Simulation summary

HSE06 hybrid DFT run on interstitial H near the interface of amorphous Al2O3 on β-Ga2O3(-201), 1.2 Å into the amorphous Al2O3 from interface 2, bonded to 1 O at charge +1, bonded to 1 Ga at charge -1 (remark: one site in one model; a metastable level; this method missed its lab check) finished: transition level above valence band of β-Ga2O3 (0/-1) = 2.21 eV, transition level below conduction band of β-Ga2O3 (0/-1) = 1.98 eV, transition level above valence band of amorphous Al2O3 (0/-1) = 1.50 eV, transition level below conduction band of amorphous Al2O3 (0/-1) = 3.94 eV